Compound; Case; Functional; Remark; EB(Zn 2p3/2) (adsorbate-free surface E_vac = 0, calibrated to one experimental line) [eV]
hydroxylated wurtzite ZnO(0001) surface with 5.6 OH per nm² in bridge sites; "surface Zn atom (bonded to 4 O; 1.3 Å below the adsorbate-free surface's top heavy atom; one of 3 alike) beside reacted AlMe3 (split into C2H6Al (on O) and CH3 (on Zn)), coverage 0.92 per nm²"; HSE06 ΔSCF on r²SCAN+rVV10 geometries; "its lab check passed, but had no case like this; the slab has an unscreened polarization field; the slab's own field lowers the top's lines by roughly 0.2 eV against the substrate's; its calibration, in a metal, may not carry over; other products may be lower"; 1024.43